Calculated properties

When a neutral W-site vacancy (V(W)) in NiIr9W2 in No. 123 (48-atom cell, from the pure elements) is calculated with r²SCAN, the defect formation energy is 3.18 eV.